We ran rev-vdW-DF2 on the (101̄1) face of InTe₂ (P3̄m1, no. 164) and found that its work function is 5.10 eV. When the (1 5 0) face of beta-molybdenum monoboride is calculated with DFT (r2SCAN), the work function is 4.64 eV.